DFT results

[HSE06 hybrid DFT] molybdenum mononitride (MoN) (P3m1), zinc incorporated on the molybdenum sublattice (ZnMo), substituted fraction x = 1/18 (remark: doubtful: it includes the strain energy of another functional's geometry): substitutional energy = 0.10 eV
[r2SCAN meta-GGA] La8As3Se5 (R-3m), neutral selenium vacancy defect (VSe) (site 1 of 3), 32-atom host supercell: electronic DOS in a window of about ±0.4 eV centered on the Fermi energy = 0.504 states/eV per atom
[DFT (PBEsol)] BaSrCuGe(11-20) surface (R3m), 10.8 Å thick film: electronic DOS in a window of about ±0.2 eV centered on the Fermi energy = 0.682 states/eV per atom
[HSE06 hybrid DFT] Pb2MgGeSe4 (Pmm2): unit-cell parameter a = 4.085 Å, cell parameter along the b axis = 5.942 Å, unit-cell edge length c = 8.401 Å, density = 6.737 g/cm^3, average nearest-neighbour interatomic distance = 2.817 Å, average nearest-neighbor distance around Se (CN = 6) = 2.949 Å
[DFT (PBEsol)] Ta5Ru (C2/m): formation enthalpy = -0.19 eV/atom
[r2SCAN meta-GGA] Sc4NiCu3 (P4/mmm): electronic DOS in a window of about ±0.2 eV centered on the Fermi energy = 0.681 states/eV per atom
[r2SCAN meta-GGA] RhAuSn2 (P-3m1): electronic DOS in a window of about ±0.2 eV centered on the Fermi energy = 0.416 states/eV per atom, Fermi velocity averaged over the Fermi surface = 8.671 10⁵ m/s
[HSE06 hybrid DFT] Rb2CaZn2S4 (C2/m): shortest interatomic distance = 2.281 Å
[GAM] LiZnSc4Ni2 (P4/mmm): theoretical band gap = 0.00 eV
[r2SCAN meta-GGA] Ga6PSb5 (Pm), silicon incorporated on the gallium sublattice (SiGa) (site 2 of 6), substituted fraction x = 1/12: electronic DOS in a window of about ±0.4 eV centered on the Fermi energy = 0.081 states/eV per atom
[r2SCAN meta-GGA] Zn2SeO3 (Pn-3m): density = 5.728 g/cm^3, average nearest-neighbour interatomic distance = 2.298 Å, unit-cell parameter a = 5.307 Å, average nearest-neighbor distance around O (CN = 4) = 2.298 Å, average nearest-neighbor distance around Se (CN = 4) = 2.298 Å
[rev-vdW-DF2] PdAuIn(11-20) surface (R-3m), 4.4 Å thick film (remark: doubtful: it includes the strain energy of another functional's geometry): γ_surf = 0.90 J/m2